At the hybrid DFT (HSE06) level, hexagonal TaHfCSb (space group P6_3mc) (remark: without LO-TO splitting) shows a highest optical phonon frequency at Γ of 605 cm⁻¹. According to hybrid DFT (HSE06), Pb4Ta2O9 (space group P63/m) (remark: without LO-TO splitting) has a highest optical phonon frequency at Γ of 802 cm⁻¹. At the MACE-MPA-0 (machine-learned potential) level, Ba3Lu4O9 (space group R-3) (remark: without LO-TO splitting) shows a highest optical phonon frequency at Γ of 658 cm⁻¹. According to DFT (PBEsol), Y5Te (space group P4/mmm) (remark: without LO-TO splitting) has a highest optical phonon frequency at Γ of 160 cm⁻¹. At the MACE-MPA-0 (machine-learned potential) level, tetragonal Al5CoLa (space group P4/mmm) (at 4.5 GPa) (remark: without LO-TO splitting) shows a highest optical phonon frequency at Γ of 388 cm⁻¹. According to DFT (PBEsol), BaV2PdO8 (space group P-3) (-2% biaxial strain in the (11-20) plane) (remark: without LO-TO splitting) has a highest optical phonon frequency at Γ of 936 cm⁻¹. According to DFT (r2SCAN), Hg3ZnTe4 (space group Amm2) (at 2 GPa) (remark: without LO-TO splitting) has a highest optical phonon frequency at Γ of 173 cm⁻¹. At the DFT (r2SCAN) level, Ba3CdO4 (space group Cmmm) (on the lattice of Ba3SrO4) (remark: without LO-TO splitting) shows a highest optical phonon frequency at Γ of 412 cm⁻¹. According to DFT (r2SCAN), pyrochlore lutetium titanate (+1% uniaxial strain along [001]) (remark: without LO-TO splitting) has a highest optical phonon frequency at Γ of 800 cm⁻¹. According to HSE06+D3, monoclinic CH4 (methane) (space group C2/c) (at 4 GPa) (remark: without LO-TO splitting) has a highest optical phonon frequency at Γ of 3228 cm⁻¹. At the DFT (PBEsol) level, orthorhombic SnGeSi6 (space group Pmm2) (remark: without LO-TO splitting) shows a highest optical phonon frequency at Γ of 477 cm⁻¹. At the MACE-MPA-0 (machine-learned potential) level, tetragonal InGeS (space group P4/nmm) (remark: without LO-TO splitting) shows a highest optical phonon frequency at Γ of 181 cm⁻¹. At the MACE-MPA-0 (machine-learned potential) level, rhombohedral WB2 (tungsten diboride) (space group R-3m) (remark: without LO-TO splitting) shows a highest optical phonon frequency at Γ of 869 cm⁻¹. According to DFT (PBEsol), orthorhombic Al3Ru4Si (space group Pmmm) (remark: without LO-TO splitting) has a highest optical phonon frequency at Γ of 369 cm⁻¹. According to PET-MAD-S 1.6 (machine-learned potential), Cd3Zn2STe4 (space group Cm) (-1.2% biaxial strain in the (010) plane) (remark: without LO-TO splitting) has a highest optical phonon frequency at Γ of 289 cm⁻¹. At the DFT (PBEsol) level, tetragonal AlPd2Ta (space group P4/mmm) (remark: without LO-TO splitting) shows a highest optical phonon frequency at Γ of 302 cm⁻¹.